bare AlAs(110), reaction H2S(g) → SH* + H* (dissociative adsorption; SH goes to the Al atom and H to the As atom) at two bonded surface atoms (bare Al and bare As), 1.36 nm² cell by r2SCAN+rVV10 (remark: this method missed its lab check on barriers) → E(TS) − E(adsorbed reactants) 0.89 eV, relative energy of the TS (separated reactants = 0) -0.21 eV, ΔE‡_rev 1.08 eV
gaseous i-C3F7CN, name: heptafluoroisobutyronitrile by G0W0@ωB97X-D3(BJ)//ωB97X-D3(BJ) → binding energy of occupied level 7 counted down from the HOMO, degenerate levels counted once 16.8 eV, binding energy of occupied level 8 counted down from the HOMO, degenerate levels counted once 17.2 eV, binding energy of occupied level 9 counted down from the HOMO, degenerate levels counted once 17.6 eV, binding energy of occupied level 10 counted down from the HOMO, degenerate levels counted once 18.1 eV
beta-Ga2O3 in C2/m, Se on O's site, on the O site with 3 Ga neighbours at a mean 1.91 Å, net spin 1 μB at charge +1 and 0 μB at charge 0 by HISS (remark: one charge is never the lowest (negative U); the host also self-traps holes; such values missed their lab check) → free-to-bound emission linewidth at 0 K (hole capture in charge state 0) 0.47 eV
non-crystalline In–Ga–Zn oxide with [In]:[Ga]:[Zn] = 3:1:1, O atom (bonded to 3 In and 1 Ga; 3.73 Å from the defect) at an O vacancy with one H 2.9 Å away (charge -1; as H on metal; the missing O was bonded to 2 In, 1 Ga and 1 Zn; the metals nearest to the vacant site are Ga at 1.4 Å, In at 2.0 Å, In at 2.2 Å, Zn at 2.4 Å and Ga at 3.2 Å) by LAK on r2SCAN geometries (remark: such values missed their lab check; a learned potential made the glass; the structure isn't a minimum in HSE06; it may ionize in a larger cell; metals trap two of the electrons, and in HSE06 such forms are almost never as stable as charge +1) → NQCC C_Q for ¹⁷O -2.17 MHz
H-covered GaN(000-1) surface, reaction AlCH3(g) + H* → AlH(CH3)* (insertion in a surface bond) at a surface N atom, H on three top atoms in four, 1.05 nm² cell by r2SCAN+rVV10 → new Al-N bond length in the product 2.00 angstrom, new Al-H bond length in the product 1.62 angstrom
elementary step IrF6* → IrF5* + F* on IrAl(110) (Al/Ir termination, CH3CH(CH2)CH3 precoverage 2.9 nm⁻²), 1.02 nm² cell by r2SCAN+rVV10//rev-vdW-DF2 (remark: the same calculation in rev-vdW-DF2 missed its lab check on clean surfaces' barriers) → forward barrier E_a,fwd, referenced to the adsorbed reactant 0.17 eV
otherwise H-passivated 4H-SiC (11-20) surface, reaction SiH2Cl* + H* → SiH2* + HCl(g) (elimination from an adsorbed fragment; the group's Cl leaves with the other site's H) at two bonded surface atoms (Si-SiH2Cl and C-H), 1.07 nm² cell by rev-vdW-DF2//r2SCAN+rVV10 (remark: not checked against measurements; the reference surface relaxed to a lower form) → barrier height ΔE‡ 3.49 eV, reverse activation energy relative to the adsorbed products 0.75 eV
a 4-atom Zn cluster on bare Si(100), with buckled dimers (p(2×2)), lowest form found, unreacted with the surface by r2SCAN+rVV10 (remark: this method missed its lab check) → binding energy per atom relative to isolated adatoms (positive = bound) 0.17 eV, energy per atom relative to the bulk metal 0.01 eV, mean adsorption energy per atom relative to free atoms (positive = exothermic) 1.68 eV, fragmentation energy into adsorbed clusters of 2 and 2 atoms -0.10 eV